Calculated properties

Experiment gives HfN (Fm-3m) a Poisson's ratio of 0.25 (cubic) and a Debye temperature of 421 K (B1, calorimetric, computed per mole of metal atoms, not per mole of all atoms, low-temperature specific heat). DFT (PBE) predicts that rock-salt HfN has a VRH Poisson's ratio of 0.255, a polycrystalline longitudinal elastic wave velocity vl of 5.887 km/s, a transverse sound velocity vt of the polycrystalline aggregate of 3.374 km/s and an elastic Debye temperature θD of 490.8 K. SevenNet-l3i5 (machine-learned potential) predicts that ordered Sn0.5Si0.5O2 [F-43m, #216] has a VRH Poisson's ratio of 0.400, a polycrystalline longitudinal elastic wave velocity vl of 7.022 km/s, a transverse sound velocity vt of the polycrystalline aggregate of 2.864 km/s and an elastic Debye temperature θD of 340.6 K. r2SCAN meta-GGA gives CsCl-type LiMg a VRH Poisson's ratio of 0.222, a polycrystalline longitudinal elastic wave velocity vl of 6.293 km/s, a transverse sound velocity vt of the polycrystalline aggregate of 3.761 km/s and an elastic Debye temperature θD of 454.9 K.